hydroxylated monoclinic HfO2(001), with 7.6 bridging OH per nm², then modified (OH replaced by Cl: 0.9 per nm²), recoil ejection of HfCl from the surface, kick along the outward normal to the group HfCl as a whole with ligands that it shared with its neighbours, which has 5 Hf-O and 1 Cl-Hf bonds to the surface and whose Hf lies 1.80 Å below the highest atom, 1.06 nm² cell at 0 K | HSE06 on r²SCAN geometries (remark: not checked against measurements) | ΔE for removal of neutral HfCl to infinity (all atoms frozen): 20.08 eV